Simulation summary

Task: estimate the r2SCAN+D3(BJ)-ATM result for cubic ThSb (thorium monoantimonide) (Pm$\bar{3}$m, cubic).
Answer: E$_f$ -0.94 eV/atom

Q: What does LDA give for rhombohedral ZnPbI$_4$ (R$\bar{3}$m, rhombohedral)?
A: The min. optical phonon freq. at Γ (imag. as negative) is 15.57 1/cm.

Task: estimate the PBE+D3(BJ) result for tetragonal Sn$_5$MgO$_6$ (P4mm, tetragonal) (+1.6% biaxial strain in the (001) plane, other dimensions held).
Answer: m$_e$* 0.36 m₀

Task: estimate the PBE0@PBE result for tetragonal ZnCd$_2$S$_3$ (I$\bar{4}$m2, tetragonal).
Answer: calculated min. direct gap 2.875 eV

Task: estimate the r2SCAN+D3(BJ) result for hexagonal Ag$_3$Ca$_3$P$_2$Sb (P$\bar{6}$, hexagonal).
Answer: cell volume per atom 21.1 Å³/atom

Q: What does PBEsol give for Nb3VO8 (P2/m) (-4.5% biaxial strain in the (001) plane)?
A: The magnetic moment per atom is 0.17 μB/atom.

Task: estimate the PBEsol result for monoclinic Zn$_4$TaSrSb$_4$ (P2/m, monoclinic).
Answer: cell volume per atom 22.3 Å³/atom

Q: What does PET-OMat-S (machine-learned potential) give for fcc cobalt (-0.5% uniaxial strain along [110])?
A: The E(ε) − E(0) is 0.221 meV atom⁻¹ and the applied uniaxial stress (σ > 0 for tension) is -1.323 GPa.

Task: estimate the MS2 result for tetragonal Ti$_2$PbBaO$_6$ (I4mm, tetragonal).
Answer: calculated bandgap 2.18 eV

Task: estimate the GW (G0W0@PBE) result for YGaAlN3 (Cm).
Answer: calculated bandgap 3.46 eV

Task: estimate the r2SCAN+D3(BJ) result for monoclinic Ga$_4$In$_4$SSe$_7$ (Pm, monoclinic) (+2.4% uniaxial strain along [010]).
Answer: cell volume per atom 26.9 Å³/atom

Task: estimate the PBE+U result for triclinic V$_3$NiCaO$_{10}$ (P$\bar{1}$, triclinic).
Answer: calculated gap between occupied and unoccupied bands at the sampled k-points (may overestimate the band gap, reported as 0 below 0.1 eV) 0.70 eV

Q: What does PBEsol give for SiGe (Imm2)?
A: The polycrystalline transverse sound velocity is 3.798 km/s and the elastic Debye temperature θ$_D$ is 451.4 K.

Q: What does PBEsol give for a nanosheet of GeTe (germanium telluride) (+0.5% biaxial strain in its plane) (remark: without LO-TO splitting)?
A: The ω$_{max}$(Γ) is 197 1/cm.

Task: estimate the PET-OMat-S (machine-learned potential) result for hexagonal Co$_3$ZrP$_2$ (P6/mmm, hexagonal).
Answer: elastic constant C$_{44}$ 57.85 GPa, ν (Hill average) 0.328, isotropic aggregate V$_P$ 6.415 km/s, polycrystalline transverse sound velocity 3.249 km/s and elastic Debye temperature θ$_D$ 467.4 K

Task: estimate the LDA result for Ca2TiPbO6 (P4/mmm).
Answer: m$_e$* 0.21 m₀